With r2SCAN+rVV10 on r2SCAN geometries, we obtain for one impact of a neutral 35 eV Ar atom on bare Si(100)-p(2×2) surface with asymmetric dimers (perpendicular incidence, nominal impact point 0.1 Å from the topmost Si, incidence axis 0.10 Å from Si in the top layer and 1.82 Å from Si 1.4 Å below that layer, T$_{s}$ = 0 K) (remark: not checked against measurements; one trajectory, not a mean) an energy of the relaxed post-impact slab and all outgoing species at rest, relative to the initial slab plus the isolated projectile of 4.71 eV.

With r²SCAN, we obtain for one impact of a neutral 50 eV Ar atom on clean (-111) surface of monoclinic HfO$_{2}$ (incident along the normal, on a line that passes 0.83 Å from O 1.0 Å below the top and 1.46 Å from Hf 1.5 Å below the top, slab at 0 K) (remark: not checked against measurements; one trajectory, not a mean) an energy of the relaxed post-impact slab and all outgoing species at rest, relative to the initial slab plus the isolated projectile of 1.04 eV.